{"formula": "H2O on EtCp-precovered Rh(211) (1.7 EtCp/nm²)", "case": "slab cell with a surface area of 1.78 nm²", "xc": "rev-vdW-DF2", "remark": "this method missed its lab check on clean surfaces", "E_ad (negative = bound) [eV]": -0.60}
{"formula": "surface reaction CH3NCH* → CH3N* + CH* on θ-phase CuAl2(101) (Al/Cu termination)", "xc": "harmonic transition-state theory on rev-vdW-DF2", "remark": "this method missed its lab check on barriers; a lower path, on which other bonds change too, may exist; a lower minimum than the products' lies just after the saddle", "lg(k_rev/s⁻¹) at 300 °C, site-normalised, unit coverages": -2.9}
{"formula": "amorphous Ga-Zn-O with Ga:Zn = 1:5", "case": "Ga atom (neighbours O at 1.83, 1.85 and 1.86 Å; nearest metal Zn at 2.70 Å; 1.56 Å from the defect) with the most spin in its sphere at an O vacancy with one H 3.4 Å away (charge 0; as H on metal; the missing O was bonded to 1 Ga and 3 Zn; the metals nearest to the vacant site are Ga at 1.6 Å, Zn at 1.9 Å, Zn at 2.4 Å, Zn at 2.5 Å and Zn at 3.3 Å)", "xc": "LAK on r2SCAN geometries", "remark": "not checked against measurements; a learned potential made the glass; the structure isn't a minimum in HSE06; the isotropic part lacks core polarization; this form is never the stable one in HSE06", "⁶⁹Ga isotropic hyperfine coupling constant [MHz]": 1282, "smallest-magnitude ⁶⁹Ga A-tensor principal value [MHz]": 1204, "⁶⁹Ga HFC tensor principal value of intermediate magnitude [MHz]": 1209, "⁶⁹Ga hyperfine coupling A_zz (largest-magnitude principal value) [MHz]": 1433}
{"formula": "Ta", "sg": "Im-3m", "case": "Ar bound to a monovacancy", "xc": "DFT (r2SCAN)", "remark": "not checked against measurements", "log10 of the vacancy concentration per host atom required to trap 50% of the Ar at 100 °C": -60.6, "log10 of the vacancy concentration per host atom required to trap 50% of the Ar at 400 °C": -34.1, "log10 of the vacancy concentration per host atom required to trap 50% of the Ar at 800 °C": -21.8}
{"formula": "Ge–Ge scission by HF in aqueous media (germanium modeled as the Ge(GeH3)(OH)F–GeH3 cluster)", "case": "3 added explicit waters, c(etchant) = 1 mol/L, along the associative path", "xc": "r2SCAN-D4/SMD//B3LYP-D4", "remark": "this method missed its lab check", "Gibbs free energy of the reactant complex relative to the separated reactants at 25 °C [kJ mol⁻¹]": 16.3, "relative free energy ΔG of the adduct IM1 at 25 °C (separated reactants taken as zero) [kJ mol⁻¹]": 27.9, "Gibbs free energy of TS2 (Ge–Ge bond cleavage) relative to the separated reactants at 25 °C [kJ mol⁻¹]": 131.9, "Gibbs energy of the 2nd intermediate with respect to the infinitely separated reactants at 25 °C (bond ruptured, new group attached to the centre) [kJ mol⁻¹]": 120.4, "G(product complex) − G(separated reactants) at 25 °C [kJ mol⁻¹]": 5.0}
{"formula": "transition state of the second step of aqueous silicon–nitrogen bond cleavage by HF2⁻ in the silicon nitride model compound Si(OH)3–NH2", "case": "6 further explicit waters, etchant at 1 mol/L, associative path; at this point: Si-N breaks", "xc": "B3LYP-D4/C-PCM", "Si-N bond distance (bond to the leaving group) [Å]": 3.178, "magnitude of the imaginary wavenumber [cm⁻¹]": 51}
{"formula": "Pca2₁ HfO2 with 3.12% Be on cation sites, compensated by vacancies on 1.56% of O sites", "case": "epitaxially strained to the (111) plane of the polar phase at -2% biaxial strain, in its own lowest-energy orientation, single Hf31BeO63 SQS", "xc": "HSE06 on r2SCAN+rVV10 geometries", "remark": "not checked against measurements", "energy above the polar Pca2_1 film [meV per formula unit]": 0.0}
{"formula": "reaction Sc(N(CH3)2)3* → Sc(N(CH3)2)2* + N(CH3)2* on Al/Sc-terminated Al3Sc(111) precovered with 15.3 Al per nm²", "case": "slab cell with a surface area of 2.03 nm²", "xc": "harmonic transition-state theory on r2SCAN+rVV10//rev-vdW-DF2", "remark": "the same calculation in rev-vdW-DF2 missed its lab check on clean surfaces' barriers; the surface itself rearranges; an adsorbed state may be short-lived; only an estimate, as no saddle converged; may be too fast, as any rise to the separated fragments isn't counted", "log₁₀ of the forward rate constant k_f (s⁻¹) at 200 °C": -0.8, "log₁₀ of the forward rate constant k_f (s⁻¹) at 300 °C": 1.5, "log₁₀ of the forward rate constant k_f (s⁻¹) at 400 °C": 3.2}